Simulation summary

With vdW-DF2, we obtain for TDMAT on clean Pt(111) (molecular adsorbate, areal density 0.94 nm⁻²) a min. d(Ti–Pt), adsorbate Ti to surface Pt of 2.82 Å.